Calculated properties

formula & space group & theory & result \\
\hline
BaPtB2O6 & R-3, No. 148 & HSE & calculated least direct gap 4.13 eV; calculated band gap with spin-orbit coupling 3.89 eV; calculated least direct gap with spin-orbit coupling 4.08 eV \\
Re2AgRbO8 & C2/m, No. 12 & r²SCAN & nearest neighbours (Re–O) 1.73 Å; nearest neighbours (Ag–O) 2.42 Å; nearest neighbours (Rb–O) 2.83 Å \\
C14H16CuN8O10 & P-1, No. 2 & r2SCAN+rVV10 & formation energy -0.43 eV per atom \\
CrW3Nb4 & P4/mmm, No. 123 & r²SCAN & electrons per atom (filled shells, Nb 4d) 4.2; band centre from the Fermi level (filled shells, Nb 4d) -2.13 eV; electrons per atom (filled shells, W 5d) 4.9; band centre from the Fermi level (filled shells, W 5d) -2.05 eV; electrons per atom (filled shells, Cr 3d) 5.1; band centre from the Fermi level (filled shells, Cr 3d) -1.44 eV \\